formula  symmetry  method  net magnetization [Bohr magnetons per atom]
Ag₂CeTl₂S₄  #12  HSE06  0.00
YBi2O4Br  P4/mmm  r2SCAN+rVV10  0.00